We ran optB88-vdW//rev-vdW-DF2 on the reaction Rh(acac)(cod)* → Rh(cyclo[CCH2CH2CHCHCH2CH2CH])(acac)* + H* on Rh(211) precovered with 5.6 Al per nm² (1.78 nm² cell, acac: acetylacetonate, cod: 1,5-cyclooctadiene) (remark: the same calculation in rev-vdW-DF2 missed its lab check on clean surfaces' barriers; it may split as it lands) and found that its activation barrier from the adsorbed reactant is 0.77 eV.
When the reaction AlH(acac)* → Al(acac)* + H* on Al/Cu-terminated η2-CuAl(001) (axes b < c < a) (acac: acetylacetonate) is calculated with r2SCAN+rVV10//rev-vdW-DF2 (remark: the same calculation in rev-vdW-DF2 missed its lab check), the activation barrier from the adsorbed reactant is 1.17 eV.
When the elementary step CHOH* + * → CH* + OH* on Al-terminated NiAl(100) is calculated with optB88-vdW//rev-vdW-DF2 (remark: the same calculation in rev-vdW-DF2 missed its lab check), the activation barrier from the adsorbed reactant is 0.05 eV.
When the reaction Ru(acac)2(CO)2* → Ru(acac)2(CO)* + CO* on Ru(10-15) precovered with 4.1 CH3 per nm² (1.69 nm² cell, acac: acetylacetonate) is calculated with r2SCAN+rVV10//rev-vdW-DF2 (remark: the same calculation in rev-vdW-DF2 missed its lab check on clean surfaces' barriers), the activation barrier from the adsorbed reactant is 0.24 eV.